First-principles data

compound & space group & functional & remark & alloy formation enthalpy from the Pm parent compounds GaAl$_{5}$PAs$_{5}$ and GaAl$_{5}$PSb$_{5}$ [meV/atom] \\
\hline
GaAl5PSb3As2 & Pm & vdW-DF-C09 & doubtful: it includes the strain energy of another functional's geometry & 26.10 \\